Simulation summary

Formula  Space group  System  Method  Remark  E_surf [J m⁻²]
InGa3N2As2  P3m1  (11-20) surface, 9.1 Å film  HSE03  doubtful: it includes the strain energy of another functional's geometry  -0.30
(11-20)-oriented Mg2Au4AgAl surface  R-3m, no. 166  6.8 Å slab  DFT-HSE06  doubtful: it includes the strain energy of another functional's geometry  0.90
InAuNiSn  C2/m  (010) surface, 8.3 Å film  MACE-MPA-0 (machine-learned potential)  -  0.78
Cu2CdGeSTe3  Cm  (010) surface, 12.7 Å film  PET-MAD-S 1.6 (machine-learned potential)  -  0.49
Ti4RuFe3  P4/mmm  (110) surface, 4.2 Å film  SevenNet-0 (machine-learned potential)  -  1.67
GdOs2  P63/mmc  (10-10) surface, 4.6 Å film  PBEsol+SOC  -  2.22
SrCuGe  I41md  (110) surface, 4.6 Å film  DFT-PBEsol  -  0.87
(11-20)-oriented KScO2 surface  P63/mmc, no. 194  6.4 Å slab  DFT-PBEsol  -  0.93
(100)-oriented Ta8Pt surface  I4/mmm, no. 139  4.8 Å slab  optB88-vdW  doubtful: it includes the strain energy of another functional's geometry  3.20
(11-20)-oriented Co2PtNiCu4 surface  P3m1, no. 156  6.4 Å slab  EAM (force field)  -  2.06
(001)-oriented Mo5Al3 surface  I4/mcm, no. 140  8.8 Å slab  DFT-HSE06  doubtful: it includes the strain energy of another functional's geometry  2.44
(11-20)-oriented Cu2SnP2 surface  P-3m1, no. 164  3.8 Å slab  SevenNet-0 (machine-learned potential)  -  0.50
La2ScTe2S2  I4/mmm  (100) surface, 9.5 Å film  DFT-HSE06  doubtful: it includes the strain energy of another functional's geometry  0.45
(11-20)-oriented AgGaTe2 surface  R3m, no. 160  4.4 Å slab  HISS+SOC  doubtful: it includes the strain energy of another functional's geometry  0.10
(101)-oriented V8Au surface  I4/mmm, no. 139  5.8 Å slab  DFT-r2SCAN  -  2.71
ZrTa2C3  I4/mmm  (001) surface, 13.5 Å film  r2SCAN+rVV10  doubtful: it includes the strain energy of another functional's geometry  2.05
CsRbBr2F2  I4mm  (100) surface, 8.3 Å film  DFT-r2SCAN  -  0.26
(110)-oriented rock salt GaN surface  Fm-3m, no. 225  7.5 Å slab  WC  doubtful: it includes the strain energy of another functional's geometry  2.00
(101)-oriented Nb5VW4 surface  P4/mmm, no. 123  9.4 Å slab  DFT-PBEsol  -  3.44
Ba2Zn2Al  C2/m  (010) surface, 9.9 Å film  DFT-HSE06  doubtful: it includes the strain energy of another functional's geometry  0.51
(110)-oriented CsAlSe2 surface  Ama2, no. 40  13.8 Å slab  r2SCAN+D4  doubtful: it includes the strain energy of another functional's geometry  0.47
(101)-oriented AmOCl surface  P4/nmm, no. 129  10.2 Å slab  DFT-HSE06  doubtful: it includes the strain energy of another functional's geometry  0.71
(010)-oriented K3LaF6 surface  C2/m, no. 12  6.7 Å slab  DFT-HSE06  -  0.24
CaMgGe  P4/nmm  (001) surface, 14.6 Å film  PET-OMat-S+D3(BJ) (machine-learned potential)  -  0.67